First-principles data

transition-state theory on rev-vdW-DF2//r²SCAN+rVV10 predicts that the reaction N-H* + BCl3 → N-BCl2* + HCl (first ligand exchange) on α-cristobalite SiO<sub>2</sub>(101) with NH<sub>2</sub> at an areal density of 4.9 × 10¹⁴ cm⁻² (computational cell spanning 1.63 nm^2) (remark: r2SCAN+rVV10 missed its lab check on barriers; the products lie above the transition state; the surface is metastable, as it has a lower form) has a decadic logarithm of the unimolecular rate constant (s⁻¹) for reaction of the adsorbed complex at 100 °C of 4.9, a decadic logarithm of the unimolecular rate constant (s⁻¹) for reaction of the adsorbed complex at 200 °C of 6.6, a decadic logarithm of the unimolecular rate constant (s⁻¹) for reaction of the adsorbed complex at 300 °C of 7.7 and a decadic logarithm of the unimolecular rate constant (s⁻¹) for reaction of the adsorbed complex at 400 °C of 8.5.